DFT results

Q: What does hybrid DFT (HSE06) give for Si on Al's site in amorphous AlN (mean over sites) (remark: this method missed its lab check in oxides; a learned potential made the glass; only 3 of 6 sites gave a value)?
A: The vertical charge transition level above the VBM, charge -1 to 0 is 0.79 eV and the E_CBM − ε_vert(-1→0) is 2.68 eV.

Q: What does hybrid DFT (HSE06) give for substitutional N on the O site in melt-quenched amorphous O60Sn20Zn20 (site average) (remark: this method missed its lab check; a learned potential made the glass)?
A: The vertical charge transition level above the VBM, charge -1 to 0 is 0.55 eV and the E_CBM − ε_vert(-1→0) is 1.92 eV.

Q: What does hybrid DFT (HSE06) give for substitutional Co on the Y site in melt-quenched amorphous O60Y40 (site average) (remark: this method missed its lab check; a learned potential made the glass; only 2 of 5 sites gave a value)?
A: The vertical charge transition level above the VBM, charge 0 to +1 is -0.29 eV, the E_CBM − ε_vert(0→+1) is 5.48 eV, the vertical charge transition level above the VBM, charge -1 to -2 is 5.39 eV and the E_CBM − ε_vert(-1→-2) is -0.22 eV.

Task: estimate the hybrid DFT (HSE06) result for substitutional C on the O site in melt-quenched amorphous O66.67Sn33.33 (site average) (remark: this method missed its lab check; a learned potential made the glass; only 2 of 6 sites gave a value).
Answer: vertical charge transition level above the VBM, charge -1 to 0 0.81 eV and E_CBM − ε_vert(-1→0) 1.50 eV